crystal; system; theory; remark; only stable charge state within the gap of amorphous InGa3Zn2O8 [e]
interstitial-type Ga defect near the boundary of non-crystalline Al2O3 on non-crystalline InGa3Zn2O8; 2.3 Å into the amorphous InGa3Zn2O8 from interface 1, bonded to 4 O at charge +3; TASK; "one site in one model; shallow levels aren't counted; includes a wider rearrangement of the stack"; 3